Computed values

Q: What does DFT (r2SCAN) give for O6RhSr3Yb in R-3c (T = 600 K)?
A: The frequency below which heat is carried (50%) is 64 cm-1 and the frequency below which heat is carried (90%) is 168 cm-1.

Q: What does r²SCAN+U give for Sr2NbMoO6 in C2/m (remark: without LO-TO splitting)?
A: The highest zone-center phonon frequency is 795 cm⁻¹.

Q: What does r²SCAN+U and HSE06 give for O3-type NaS2V?
A: The static dielectric constant is 12.2.

Task: estimate the r²SCAN + spin-orbit coupling result for electrons in Ag5F2S4V in Amm2 (remark: The undoped crystal's own electrons and holes change the coefficient by 10 μV/K or more up to 10¹⁹ per cm³ at 600 K and up to 10²⁰ at 900 K, and the second set's often at heavier doping and lower temperature too. Those values, of which some even have their sign reversed, hang on the gap, and on giving electrons and holes the same relaxation time. r2SCAN usually makes a gap too narrow. HSE06 gives these bands a gap of 1.10 eV).
Answer: highest power factor over relaxation time (with a coefficient of at least 100 microvolt per K, 300 K) 3.9 ×10¹⁰ W/(m K² s) and highest power factor over relaxation time (with a coefficient of at least 100 microvolt per K, 600 K) 15 ×10¹⁰ W/(m K² s)

Task: estimate the DFT (r2SCAN) result for beta-Li3O4P.
Answer: vibrational free energy (50 K) 93 meV/atom, vibrational free energy (100 K) 92 meV/atom, vibrational free energy (200 K) 87 meV/atom, vibrational free energy (298 K) 77 meV/atom, vibrational free energy (600 K) 14 meV/atom and vibrational free energy (1000 K) -120 meV/atom

Q: What does DFT (r2SCAN) give for Mg4O9Sb2 in P-3c1 (T = 300 K)?
A: The cubic forces at classical thermal displacements percent of harmonic is 14, the four phonon percent of heat carrying phonons scattering is 3 and the tunnelling percent of conductivity is 4.

Task: estimate the r²SCAN and r²SCAN+rVV10 result for Cd2Sn2SbP3 in C2.
Answer: electronic permittivity 12.5, ionic permittivity 2.66, refractive index 3.53, birefringence 0.143, reflectance below the gap 0.312 and electronic polarisability 41.3 Å³ per formula unit

Task: estimate the DFT (r2SCAN) result for AlCu2InS2Se2 in P1 (remark: without LO-TO splitting).
Answer: highest zone-center phonon frequency 419 cm⁻¹

Q: What does DFT (r2SCAN) give for NaGdMgWO6 in P21 (at 300 K)?
A: The frequency below which heat is carried (50%) is 52 cm-1 and the frequency below which heat is carried (90%) is 118 cm-1.

Q: What does r²SCAN + spin-orbit coupling give for SiTeZr in P4/nmm (remark: The undoped crystal's own electrons and holes change the coefficient by 10 μV/K or more up to 10²¹ per cm³ at 300 K, up to 10²¹ at 600 K and up to 10²¹ at 900 K, and the second set's often at heavier doping and lower temperature too. Those values, of which some even have their sign reversed, hang on the overlap, and on giving electrons and holes the same relaxation time. r2SCAN can close a real gap. HSE06 gives these bands no gap)?
A: The undoped Seebeck coefficient with scattering by density of states (300 K) is 4 μV/K, the undoped Seebeck coefficient with scattering by density of states (600 K) is 8 μV/K and the undoped Seebeck coefficient with scattering by density of states (900 K) is 10 μV/K.

Task: estimate the DFT (r2SCAN) result for CdCu2GeSSe3 in Cm (T = 300 K).
Answer: frequency below which heat is carried (50%) 27 cm-1 and frequency below which heat is carried (90%) 58 cm-1

Q: What does DFT (r2SCAN) give for FeGa3 in P42/mnm?
A: The mean linear thermal expansion at 300 K is 8.8 ppm/K, the mean linear thermal expansion from 300 to 1000 K is 9.4 ppm/K, the fully quasi harmonic thermal expansion at 300 K is 9.1 ppm/K, the mean Gruneisen parameter at 300 K is 1.23, the thermal pressure at 300 K is 3.0 MPa/K and the zero point swelling is 0.44 % of volume.

Task: estimate the r²SCAN and r²SCAN+rVV10 result for Ag3SSe3Ta in R3m.
Answer: refractive indices for light polarised (across c) 2.237 and refractive indices for light polarised (along c) 2.265

Q: What does r²SCAN + spin-orbit coupling give for holes in CuOScSe in P4/nmm?
A: The Seebeck coefficient at 300 K (doping 1e+18 per cm³) is 603 μV/K, the Seebeck coefficient at 300 K (doping 1e+19 per cm³) is 408 μV/K, the Seebeck coefficient at 300 K (doping 1e+20 per cm³) is 231 μV/K and the Seebeck coefficient at 300 K (doping 1e+21 per cm³) is 84 μV/K.

Q: What does DFT (r2SCAN) give for Ca2RhSbO6 in P21/c (at 600 K)?
A: The frequency below which heat is carried in 100 nm grains (50%) is 86 cm-1 and the frequency below which heat is carried in 100 nm grains (90%) is 344 cm-1.

Task: estimate the HSE06 + spin-orbit coupling result for electrons in Al6C3N2 in R-3m.
Answer: Seebeck coefficient at 300 K (doping 1e+18 per cm³) -544 μV/K, Seebeck coefficient at 300 K (doping 1e+19 per cm³) -346 μV/K, Seebeck coefficient at 300 K (doping 1e+20 per cm³) -150 μV/K and Seebeck coefficient at 300 K (doping 1e+21 per cm³) -21 μV/K

Q: What does r²SCAN+U and HSE06 give for MnV2O6 in C2/c?
A: The highest polar longitudinal frequency is 1014 cm-1.

Q: What does DFT (r2SCAN) give for CuKO4P in Cmce (T = 600 K)?
A: The median speed (heat carriers along the worst direction) is 2.0 km/s and the median lifetime (heat carriers along the worst direction) is 5.8 ps.

Task: estimate the HSE06 + spin-orbit coupling result for electrons in HfO8Zr3 in I-42m.
Answer: Seebeck coefficient at 900 K (doping 1e+18 per cm³) -676 μV/K, Seebeck coefficient at 900 K (doping 1e+19 per cm³) -478 μV/K, Seebeck coefficient at 900 K (doping 1e+20 per cm³) -290 μV/K and Seebeck coefficient at 900 K (doping 1e+21 per cm³) -156 μV/K

Task: estimate the DFT (r2SCAN) result for FO3TaZn in P-1.
Answer: electron Frohlich coupling 4.60, electron polaron binding 310 meV and mean longitudinal polar phonon 64 meV

Task: estimate the r²SCAN+rVV10 result for PtRb2S2 in Immm (T = 600 K).
Answer: frequency below which heat is carried (50%) 49 cm-1 and frequency below which heat is carried (90%) 147 cm-1

Task: estimate the DFT (r2SCAN) result for Al12CaO27Si4 in P-3.
Answer: vibrational free energy (50 K) 95 meV/atom, vibrational free energy (100 K) 95 meV/atom, vibrational free energy (200 K) 91 meV/atom, vibrational free energy (298 K) 83 meV/atom, vibrational free energy (600 K) 27 meV/atom and vibrational free energy (1000 K) -99 meV/atom

Task: estimate the DFT (r2SCAN) result for Li2AlO(BO3) in P21/c.
Answer: highest phonon frequency 1473 cm-1, highest longitudinal phonon frequency at gamma 1473 cm-1, mean phonon frequency 530 cm-1, Debye temperature of the mean phonon frequency 1018 K, widest phonon gap 184 cm-1 and zero point energy 98.6 meV/atom

Q: What does DFT (r2SCAN) give for Ge5Rh9Y4 in R-3m?
A: The electron phonon coupling lambda is 0.50, the three lowest branches share of lambda is 19 %, the superconducting temperature is 0.87 K, the superconducting temperature anisotropic is 1.1 K, the superconducting temperature by McMillan's formula is 1.0 K and the superconducting temperature by Allen and Dynes formula is 1.0 K.

Q: What does DFT (r2SCAN) give for As4Be2GeSn in I-4?
A: The powder d is 45.1 pm/V, the largest d with pump and harmonic polarised alike is 61.6 pm/V and the Miller ratio is 0.040 pm/V.

Q: What does DFT (r2SCAN) give for F2NaO2V in P21?
A: The mean on site force constant (Na) is 55 N/m, the mean on site force constant (V) is 658 N/m, the mean on site force constant (O) is 276 N/m and the mean on site force constant (F) is 128 N/m.

Task: estimate the r²SCAN + spin-orbit coupling result for holes in cubic perovskite O3SnSr.
Answer: Seebeck coefficient at 900 K (doping 1e+18 per cm³) 842 μV/K, Seebeck coefficient at 900 K (doping 1e+19 per cm³) 644 μV/K, Seebeck coefficient at 900 K (doping 1e+20 per cm³) 446 μV/K and Seebeck coefficient at 900 K (doping 1e+21 per cm³) 249 μV/K

Task: estimate the DFT (r2SCAN) result for IrO9P3 in P-1.
Answer: rms displacement at 298 K (O, a) 0.106 Å, rms displacement at 298 K (O, b) 0.101 Å and rms displacement at 298 K (O, c) 0.102 Å

Task: estimate the r²SCAN+rVV10 result for BrOPr in P4/nmm (remark: 4f levels left out).
Answer: energy above hull 0.0 meV/atom and density 6.33 g/cm³

Q: What does DFT (r2SCAN) give for BLaS3 in Pna21?
A: The elastic constant (C44) is 37.2 GPa, the elastic constant (C55) is 31.7 GPa and the elastic constant (C66) is 25.4 GPa.

Task: estimate the DFT (r2SCAN) result for Be3K4O5 in C2/c (T = 300 K).
Answer: median free path (heat carriers) 3.1 nm, median speed (heat carriers) 4.4 km/s and median lifetime (heat carriers) 0.51 ps

Task: estimate the DFT (r2SCAN) result for AlInMgO4 in P4122 (T = 300 K).
Answer: lattice thermal conductivity within one 100 nm grain (a) 9.0 W/(m K), lattice thermal conductivity within one 100 nm grain (b) 9.0 W/(m K) and lattice thermal conductivity within one 100 nm grain (c) 9.6 W/(m K)